Computed values

Ge2Ir2Np (P2_1/m, monoclinic) was studied in r2SCAN meta-GGA, where its density equals 14.09 g/cm³, its energy above competing phases equals -54 meV/atom, its cohesive energy equals 6.01 eV/atom and its states at Fermi level equals 0.52 per eV per atom.
Within r²SCAN+U, LaO6SrTi2 (Imm2, orthorhombic) is found to have a volume of 12.1 Å³ per atom.
Within r2SCAN meta-GGA, Ti8Ni9Ge2 (P-6m2) is found to have a volume of 13.1 Å³ per atom.
Within G0W0@r²SCAN, before the exciton, AlLiO2 (P4_12_12, tetragonal) is found to have a computed band gap by G0W0, before the exciton of 8.24 eV.
Within r2SCAN meta-GGA, Ca2Pt2Hg (C2/c) is found to have a density of 10.02 g/cm³, an energy above competing phases of 8 meV/atom, a cohesive energy of 4.07 eV/atom and a states at Fermi level of 0.37 per eV per atom.
In2Ti3W15 (P4/mmm, tetragonal) (nonmagnetic calculation) was studied in r2SCAN meta-GGA, where its shear modulus equals 119 GPa and its Young's modulus equals 302 GPa.
scrutinyite (O2Pb) was studied in HSE06 hybrid DFT, where its computed band gap equals 0.28 eV. Measurements on O2Pb (β, P42/mnm) find an optical gap of 1.7 eV.
Within r2SCAN meta-GGA, Ru2SbTi (I4/mmm, tetragonal) is found to have a computed band gap of 0.00 eV.
Within r2SCAN meta-GGA, F3IO (Cm, monoclinic) is found to have an energy of formation of -1.25 eV per atom.
Within HSE06 hybrid DFT, Cs3TaTe4 (P-421c) is found to have a computed least direct gap of 2.34 eV.
CdSnTe4Tl2 (I-42m, tetragonal) was studied in r2SCAN meta-GGA, where its energy of formation equals -0.40 eV per atom.
VTcI6 (P42/m) was studied in r²SCAN+rVV10, where its computed band gap equals 0.35 eV.
Cs2CdGeI6 (R3m) was studied in r2SCAN meta-GGA, where its net moment equals 0.00 μB per atom.
Sc2CoSb2 (Pn-3m) was studied in r2SCAN meta-GGA, where its energy of formation equals -0.73 eV per atom.
Ca2Ni4Zn13 (R3m) was studied in r2SCAN meta-GGA, where its energy of formation equals -0.27 eV per atom.
Within r2SCAN meta-GGA, Ca2YN2 (P63/mmc) is found to have an energy of formation of -1.30 eV per atom.
Within r2SCAN meta-GGA, B2O6SrTi (P6_3/m, hexagonal) is found to have a bulk modulus of 120 GPa.
CaIn2AsP (P-3m1) was studied in GGA-PBE, where its volume equals 26.4 Å³ per atom.
LaRhO3 (Pnma) was studied in r2SCAN meta-GGA, where its net moment equals 0.00 μB per atom.
LiPt (P-6m2, hexagonal) was studied in r2SCAN meta-GGA, where its net moment equals 0.00 μB per atom.
Li4MnOCl4 (P-3m1) was studied in r2SCAN meta-GGA, where its energy of formation equals -1.95 eV per atom.
Within r2SCAN meta-GGA, B6CrTi2 (P6/mmm, hexagonal) is found to have an energy of formation of -0.85 eV per atom.
Within GGA-PBE, Cs4S4Ti (P-43m, cubic) is found to have a net moment of 0.00 μB per atom.
Within r2SCAN meta-GGA, BaZn2Sb2 (I4/mmm) is found to have a shear modulus of 11 GPa and a Young's modulus of 31 GPa.
F6IrTl3 (P-3m1, trigonal) was studied in r2SCAN meta-GGA, where its energy of formation equals -1.80 eV per atom.
BEuRh (P4/nmm, tetragonal) was studied in r2SCAN meta-GGA, where its volume equals 19.7 Å³ per atom.
AgCuSc2S4 (P3m1) was studied in HSE06, on the structure from HSEsol, of the electrons alone, at long wavelengths, where its refractive index in HSE06 equals 2.662 and its birefringence in HSE06 equals 0.001.
CaMn3CoB (P6/mmm) was studied in r2SCAN meta-GGA, where its net moment equals 1.84 μB per atom.
Within r2SCAN meta-GGA, H6TiV2 (Immm, orthorhombic) (nonmagnetic calculation) is found to have a computed band gap of 0.00 eV.
FeCN2 (P63/mmc) was studied in GGA-PBE, where its density equals 3.92 g/cm³, its energy above competing phases equals 286 meV/atom, its cohesive energy equals 5.61 eV/atom and its states at Fermi level equals 0.45 per eV per atom.
BCoRe (Pnma, orthorhombic) was studied in GGA-PBE, where its bulk modulus equals 349 GPa.
Within r2SCAN meta-GGA, CCoSc (P4_2/mmc, tetragonal) is found to have a volume of 13.0 Å³ per atom.